DFT results

Mo3N in R-3c; HSE06; near-Fermi-level density of states (DOS, window half-width ≈ 0.2 eV): 0.532 states/eV per atom
V8Au in I4/mmm, no. 139, -1% (001) biaxial strain; PBEsol; near-Fermi-level density of states (DOS, window half-width ≈ 0.2 eV): 0.978 states/eV per atom; strain energy per atom: 2.486 meV per atom; average in-plane normal stress (+ tensile, − compressive): -3.062 GPa